LiBiS2 (P4/nmm) / r²SCAN+rVV10, averaged at 300 K / avg. mh* 0.26 mₑ
Hf4Ta3H (I-4m2) / r²SCAN / calculated electronic band gap 0.00 eV